First-principles data

LaRhSi in Pnma, No. 62 / r²SCAN / absorption of a small sphere in water (400 to 700 nm) 12 μm²/μm³ / absorption of a small sphere in water (700 to 1350 nm) 5.0 μm²/μm³
Fe2CuAl2 in R-3m, No. 166 / r²SCAN / absorption of a small sphere in water (400 to 700 nm) 15 μm²/μm³ / absorption of a small sphere in water (700 to 1350 nm) 4.8 μm²/μm³
DyPdSn in Pnma, No. 62 / r²SCAN / absorption of a small sphere in water (400 to 700 nm) 18 μm²/μm³ / absorption of a small sphere in water (700 to 1350 nm) 7.4 μm²/μm³
PdPt9Sb2 in P4/mmm, No. 123 / r²SCAN / absorption of a small sphere in water (400 to 700 nm) 11 μm²/μm³ / absorption of a small sphere in water (700 to 1350 nm) 2.8 μm²/μm³